First-principles data

crystal & symmetry & case & functional & density of states within about 0.4 eV of the Fermi energy [states/eV per atom] \\
\hline
Al$_{9}$Pd$_{2}$Sr$_{3}$ & #71 & Sn dopant on an Al site (4-fold site), Sn doping level: 11.1% & r2SCAN & 0.375 \\